Simulation summary

With optB88-vdW//rev-vdW-DF2, we obtain for CdCl2-type CoCl2 (R-3m) (remark: open d shells are described poorly without a U; only collinear orders in a small cell were searched) a total magnetization per formula unit of 0.00 μ_B and a maximum local magnetic moment of 2.51 μ_B. Experiment gives it an ordered moment of 3.1 μB (rhombohedral, for Co, neutron diffraction). With PBEsol, we obtain for the band of the Hf-Cl stretch of Cl bonded to Hf (one mode per cell) at the reacting site after the step O-HfCl3* + NH3 → O-HfCl2(NH2)* + HCl (earlier: HfCl4 binds at O-H and loses Cl as HCl) on α-cristobalite SiO2(101) with a single-silanol density of 4.9 nm⁻² (cell area 1.6 nm²) (remark: not checked against measurements; the product may have lower forms; less sure, as it couples to atoms that were held; rough, from few k-points) an integrated IR absorption intensity per cell, summed over both in-plane polarisations of 8.0 km/mol. Calculations on a (301)-oriented cobalt monosilicide surface (P213, No. 198) (outer planes as cut: Co/Co/Co/Si at depths of 0.0/0.1/0.3/0.6 Å) with optB88-vdW//rev-vdW-DF2 (remark: not checked against measurements) yield a work function of 4.6 eV. As measured, CoSi (P213) has a work function of 4.87 eV (polycrystal). Calculations on a Zn atom (bonded to 4 O; 3.64 Å from the defect) at an O vacancy (charge 0; the missing O was bonded to 3 In; nearest metals In at 1.8 Å, In at 2.3 Å, In at 2.3 Å, Ga at 3.6 Å and Zn at 3.6 Å) in low-density non-crystalline InGaZnO4 (mass density 5.53 g/cm³) with r2SCAN (remark: not checked against measurements; a learned potential made the glass; with the core hole its sign may differ) yield an initial-state Zn 1s binding energy relative to the average for zinc in the defect-free film of 0.24 eV and a Zn 1s binding energy shift without final-state effects, relative to the same atom in the absence of the defect of 0.01 eV. Calculations on interstitial Hf in monoclinic HfO2 (P21/c) (charge 0, atom: O with 4 Hf at 2.08 to 2.30 Å, 3.2 Å from the defect) with HSE06 ΔSCF on r2SCAN geometries (remark: such values missed their lab check) yield a ΔE_B(O 1s) relative to the same site in the perfect lattice of -0.47 eV and an O 1s binding energy minus its site-averaged value in the defect-free lattice of -0.21 eV. With PBE0-D3(BJ)/SMD//B3LYP-D4 with no outer waters, we obtain for the aqueous equilibrium [ScF3(H2O)3] + F⁻ ⇌ [ScF4(H2O)2]⁻ + H2O (remark: the same calculation in ωB97M-V/SMD missed its lab check; the method's mean absolute error on like measurements is 8.8 log units) a log10 of the association constant at 25 °C of 14.6. With harmonic transition-state theory on RPBE//rev-vdW-DF2, we obtain for MoOF(a) → MoF(a) + O(a) on the Mo(111) facet a log₁₀ of the forward rate constant k_f (s⁻¹) at 200 °C of 5.2, a log₁₀ of the forward rate constant k_f (s⁻¹) at 300 °C of 6.6, a log₁₀ of the forward rate constant k_f (s⁻¹) at 400 °C of 7.5 and a common logarithm of the rate constant of the back reaction in s⁻¹ per site, at 300 °C and unit coverages of 8.5. With a collision-limit estimate on ωB97M-V//PBE0-D3(BJ), we obtain for the gas-phase reaction SiF3Br → SiF2Br + F (remark: not checked against measurements) a maximum possible log10 k∞ at 200 °C, k∞ in s⁻¹ of -55.0, a maximum possible log10 k∞ at 300 °C, k∞ in s⁻¹ of -42.3 and a maximum possible log10 k∞ at 400 °C, k∞ in s⁻¹ of -33.3.